Computed values

Calculations on a LaMnCoGe2(001) slab (space group No. 119) (Ge-terminated, with MnCo beneath) with r2SCAN meta-GGA yield a work function of 5.0 eV.
With r2SCAN meta-GGA, we obtain for an YbPdSn(0001) slab (space group No. 189) (Yb3Pd-terminated, with Pd2Sn3 beneath) a work function of 3.0 eV.
Calculations on the (10-11) surface of Ag6SiF12 (space group R-3) (ending in F over Ag, F and Ag) with r2SCAN meta-GGA yield a work function of 6.2 eV.
With r2SCAN meta-GGA, we obtain for an Y5Al2Sb(110) slab (space group No. 140) (Y2Sb2-terminated, with 2 Y beneath) a work function of 3.0 eV.
With r2SCAN meta-GGA, we obtain for a CeNiC2(100) slab (space group No. 38) (terminated by half a layer of Ce, with NiC2 beneath) a work function of 2.5 eV.
Calculations on a Ba5Al5Sn(0001) slab (space group No. 187) (terminated by half a layer of Ba, with BaAl beneath) with r2SCAN meta-GGA yield a work function of 2.4 eV.
With r2SCAN meta-GGA, we obtain for the (100) surface of SbP2O6 (space group Cmcm) (ending in half a plane of Sb over 2 O) a work function of 4.0 eV.
With r2SCAN meta-GGA, we obtain for the (001) surface of SrAu2ZnSn (space group I-4m2) (ending in half a plane of Au over ZnSn) a work function of 4.6 eV.
With r2SCAN meta-GGA, we obtain for a Sr2RuO5(100) slab (space group No. 62) (terminated by 2 O, with Sr (out of SrRu), O, Ru (out of SrRu) and SrO beneath) a work function of 4.5 eV.
With r2SCAN meta-GGA, we obtain for the (100) surface of Co3Sn2 (space group Pnma) (ending in Sn over Co) a work function of 4.7 eV.
With r2SCAN meta-GGA, we obtain for an Y4Si3(100) slab (space group No. 220) (Si-terminated, with 2 Y beneath) a work function of 4.2 eV.
Calculations on a TaFeRu2(110) slab (space group No. 225) (TaFeRu2-terminated, with TaFeRu2 beneath) with r2SCAN meta-GGA yield a work function of 4.7 eV.
With r2SCAN meta-GGA, we obtain for the (021) surface of Y5Mg13Cu5 (space group Cmcm) (ending in Mg over MgCu) a work function of 3.4 eV.
With r2SCAN meta-GGA, we obtain for a Ti3P-type La3Ge(001) slab (terminated by 2 La, with La, La, LaGe, LaGe, La, La, 2 La and Ge beneath) a work function of 2.7 eV.
Calculations on the (110) surface of Ni2AlO4 (space group Fd-3m) (ending in NiO2 over NiAlO2) with r2SCAN meta-GGA yield a work function of 5.9 eV.
With r2SCAN meta-GGA, we obtain for a NdPt2B(10-11) slab (space group No. 180) (NdPt-terminated, with Pt beneath) a work function of 3.3 eV.
Calculations on a CrB-type TaB(110) slab (Ta-terminated, with Ta beneath) with r2SCAN meta-GGA yield a work function of 4.1 eV. Experiment gives TaB (Cmcm) a work function of 2.9 eV.
Calculations on the (10-11) surface of Ni31Si12 (space group P321) (ending in half a plane of Ni over NiSi) with r2SCAN meta-GGA yield a work function of 4.8 eV.
Calculations on a Co3Ga(100) slab (space group No. 225) (CoGa-terminated, with 2 Co beneath) with r2SCAN meta-GGA yield a work function of 4.2 eV.
With r2SCAN meta-GGA, we obtain for a LaRu2Al2B(100) slab (space group No. 123) (LaRuB-terminated, with RuAl2 beneath) a work function of 3.6 eV.
With r2SCAN meta-GGA, we obtain for a Ca2FePtO6(10-1) slab (space group No. 14) (terminated by 2 O, with O beneath) a work function of 5.6 eV.
With r2SCAN meta-GGA, we obtain for a Ho2ReB6(100) slab (space group No. 55) (B-terminated, with half a layer of B and Ho beneath) a work function of 4.0 eV.
With r2SCAN meta-GGA, we obtain for a Ti2MoC2(20-1) slab (space group No. 12) (Mo-terminated, with Ti2C2 beneath) a work function of 4.0 eV.
Calculations on a V6Ga2C(101) slab (space group No. 139) (V-terminated, with V2Ga beneath) with r2SCAN meta-GGA yield a work function of 4.3 eV.